In experiments on V (bcc, Im-3m), the mean surface energy is 2.5 J/m². The (11-20) surface of body-centered cubic vanadium (10.7 Å slab) was studied in PET-OMat-S (machine-learned potential), where its surface energy σ equals 2.38 J/m^2.